Calculated properties

Calculations on Al2Mn (space group I4/mmm) with r2SCAN yield a resistivity times mean free path, along the best axis of 9.7 10⁻¹⁶ Ω m², a resistivity times mean free path, along the worst axis of 73.0 10⁻¹⁶ Ω m² and a spin polarisation of the current, negative for the minority spin of 0.00 %.